DFT results

Q: What does r²SCAN+U give for manganous sulfate (Pmn2_1)?
A: The formation energy is -1.8 eV per atom.
In experiments on MnSO4 (Cmcm), the formation enthalpy is -1064 kJ/mol, or -1.838 eV/atom (298 K).

Task: estimate the r²SCAN+U result for Sr5La2V2O11 (I4/mmm).
Answer: formation energy -3.1 eV per atom

Task: estimate the DFT-HSE06 result for Ag2SnTe3 (Cmc21).
Answer: formation energy -0.2 eV per atom

Task: estimate the DFT-PBE result for Co5Pd13Sn2 (P4/mmm).
Answer: formation energy -0.1 eV per atom

Q: What does DFT-PBE give for RbICl (P-1)?
A: The formation energy is -1.3 eV per atom.

Task: estimate the DFT-r2SCAN result for YNpCN (P4/nmm).
Answer: formation energy -1.1 eV per atom

Task: estimate the DFT-PBE result for BaSrEr2Se4S (Cmcm).
Answer: formation energy -2.0 eV per atom

Task: estimate the DFT-PBE result for CaPdTe (Pnma).
Answer: formation energy -1.1 eV per atom

Q: What does DFT-r2SCAN give for SmAuAs2 (Pnma)?
A: The formation energy is -0.9 eV per atom.

Q: What does DFT-r2SCAN give for Ba2TiNbO6 (Fm-3m)?
A: The formation energy is -3.3 eV per atom.

Q: What does r²SCAN+rVV10 give for EuB2O3F2 (Pnc2)?
A: The formation energy is -3.2 eV per atom.

Q: What does DFT-r2SCAN give for TaVB4 (P6/mmm)?
A: The formation energy is -0.7 eV per atom.